r²SCAN run on tetragonal TaV₂B₂ (P4/mbm) finished: G = 204 GPa, modulus of elasticity = 490 GPa
r²SCAN run on Li3Pt2Cu3Au4 (P4/mmm) finished: G = 45 GPa, modulus of elasticity = 120 GPa